{"compound": "B3 AlP", "system": "-1% biaxial strain in the (110) plane", "method": "HSE06 hybrid DFT", "calculated Eg^dir [eV]": 4.305, "experiment": "unstrained AlP (zincblende, F-43m): smallest direct gap = 3.62 eV (298 K)"}
{"compound": "CSn5", "space_group": "P3m1, no. 156", "method": "GGA-PBEsol", "softest optical mode frequency at q = 0 (negative if unstable) [cm⁻¹]": 27.99}